{"formula": "Mg₃Zn₂CdTe₆", "sg": "Cm", "xc": "PBEsol", "static permittivity": 9.8}
{"formula": "ordered Ga₀.₂₅Sc₀.₅Al₀.₂₅N", "sg": "Pm", "xc": "PBE", "mean distance from Al to its 4 nearest neighbours [Å]": 1.936, "mean distance from Sc to its 4 nearest neighbours [Å]": 2.102}
{"formula": "Se (selenium)", "sg": "Pm3̄m", "case": "I(Se) defect, substituted fraction x = 1/64", "xc": "optB88-vdW", "density of states within about 0.4 eV of the Fermi level [states/eV per atom]": 0.526}
{"formula": "InSb3Te6", "case": "As substituting for Te (site 5 of 6) in a sheet, 1 in 12", "xc": "PBEsol", "remark": "doubtful", "work function [eV]": 4.89}
{"formula": "TiNbRu₂", "sg": "P4/mmm", "case": "(110)-oriented surface, 6.5 Å thick film", "xc": "revPBE", "theoretical band gap [eV]": 0.00}
{"formula": "ScGaAlN₃", "sg": "Imm2", "case": "(010)-oriented surface, 8.8 Å thick film", "xc": "PET-OMat-S (machine-learned potential)", "surface energy [J/m²]": 0.89}
{"formula": "AuSb2", "sg": "Pa-3", "xc": "PBE+D4", "theoretical band gap [eV]": 0.00, "experiment": "band gap 0 eV (a metal, no gap)"}
{"formula": "TiAu₄", "sg": "I4/m", "case": "(110)-oriented surface, 4.5 Å thick film", "xc": "LDA", "mean distance to the nearest neighbour [Å]": 2.685, "distance between the film's outermost nuclei [Å]": 3.296, "shortest distance between two atoms [Å]": 2.668}
{"formula": "ordered In₀.₂₅Ga₀.₇₅Se₀.₇₅S₀.₂₅", "sg": "P3m1", "xc": "r2SCAN+D3(BJ)", "theoretical widest gap near the Fermi level [eV]": 1.192, "theoretical gap between filled and empty levels [eV]": 1.192}
{"formula": "Nb3CN2", "sg": "R32", "case": "neutral C vacancy, 24-atom cell, from the pure elements", "xc": "PET-OMat-S (machine-learned potential)", "defect formation energy [eV]": 1.98}
{"formula": "TiWN", "sg": "P3m1", "xc": "PBE", "volume [Å³ per atom]": 12.3}
{"formula": "SnGe₂S₂Se₃Te", "case": "sheet", "xc": "PBE", "theoretical band gap [eV]": 0.00}
{"formula": "Zr4Ti4N5", "sg": "P-4m2", "case": "V substituting for Ti (site 1 of 2), 1 in 8", "xc": "r²SCAN", "lattice constant a [Å]": 4.414, "lattice constant c [Å]": 9.038, "mean distance from the doped site to its 3 nearest neighbours [Å]": 2.192, "change in volume per atom [%]": -0.162}
{"formula": "ordered Cs₀.₇₅Rb₀.₂₅Br₀.₅I₀.₅", "sg": "I4mm", "xc": "PBEsol", "bulk modulus [GPa]": 14}
{"formula": "ordered In₀.₂₅Ga₀.₇₅Se", "sg": "P3m1", "case": "Sn(Ga) defect (site 3 of 3), 16.7% Sn-doped", "xc": "LDA", "remark": "doubtful", "net spin moment of the cell [μB]": 0.079, "largest spin moment on one atom [μB]": 0.007}
{"formula": "NiCu₅", "sg": "C2/m", "xc": "SevenNet-l3i5 (machine-learned potential)", "energy of formation [eV per atom]": 0.01}
{"formula": "MgCdZn2O4", "sg": "Cm", "xc": "MACE-MPA-0 (machine-learned potential)", "lowest optical phonon at the zone centre (negative if imaginary) [cm⁻¹]": 66.57}
{"formula": "bulk Janus 3R-MoSSe", "case": "sheet, 1-layer slab", "xc": "MACE-MPA-0+D3(BJ) (machine-learned potential)", "cleavage energy [J/m²]": 0.55}
{"formula": "BaLiTeF", "sg": "P4/nmm", "case": "(100)-oriented surface, 4.5 Å thick film", "xc": "PBE0@PBE", "theoretical smallest direct gap [eV]": 3.653}
{"formula": "AuGa", "sg": "Pnma", "case": "(100)-oriented surface, 15.5 Å thick film", "xc": "PBE", "work function [eV]": 4.34}
{"formula": "theta-tantalum nitride", "case": "(112̄0)-oriented surface, 5.9 Å thick film", "xc": "r²SCAN", "work function [eV]": 4.50, "experiment": "TaN (phase not stated): work function 4.3 eV (film, approximate, gate metal)"}
{"formula": "InAlSe₂Te", "sg": "Cm", "xc": "PBE+D3(BJ)", "energy of formation [eV per atom]": -0.48}
{"formula": "Sc₂Se₂Te", "sg": "R3̄m", "case": "sheet, 1-layer slab", "xc": "rVV10", "theoretical band gap [eV]": 1.06}
{"formula": "RbBr (rubidium bromide)", "case": "(001) film, approximately 10 Å thick, with K on the outermost Rb sites", "xc": "rSCAN", "ionization potential [eV]": 6.37}
{"formula": "TaNb3O8", "sg": "Cmmm", "xc": "LDA", "theoretical band gap [eV]": 0.00}
{"formula": "ordered Hf₀.₅Zr₀.₅C", "sg": "R3̄m", "case": "(101̄0)-oriented surface, 4.7 Å thick film", "xc": "PBEsol", "density of states within about 0.2 eV of the Fermi level [states/eV per atom]": 0.865}
{"formula": "ordered Cd₀.₆Hg₀.₄Te", "sg": "Cm", "case": "Bi(Cd) defect (site 3 of 3), substituted fraction x = 1/9", "xc": "SevenNet-l3i5 (machine-learned potential)", "substitution energy [eV]": 1.22}
{"formula": "ordered CdIBr₀.₅Cl₀.₅", "case": "sheet", "xc": "PET-OMat-S (machine-learned potential)", "remark": "doubtful: the cell and its end members may not have kept one structure", "energy of mixing from Cd2I3Cl and Cd2Br3Cl as such sheets [meV/atom]": 0.736}
{"formula": "PbZnO2", "sg": "P4mm", "case": "sheet, 2 layers", "xc": "r2SCAN+rVV10", "mean electron mass [electron masses]": 0.39}
{"formula": "AgInTe2", "sg": "R3m", "case": "(11-20) surface, 4.7 Å film", "xc": "PBE", "mean distance to the nearest neighbour [Å]": 2.742, "distance between the film's outermost nuclei [Å]": 3.250, "shortest distance between two atoms [Å]": 2.721}
{"formula": "β-gallium nitride", "case": "(110)-oriented surface, 11.3 Å thick film", "xc": "LDA", "remark": "doubtful: it includes the strain energy of another functional's geometry", "surface energy [J/m²]": 2.12}
{"formula": "alpha-Ga2O3", "sg": "R-3c", "case": "(0001) surface, 6.8 Å film", "xc": "PBE+D3", "electron affinity [eV]": 4.23, "experiment": "Ga2O3 (β): electron affinity 4 eV (bulk)"}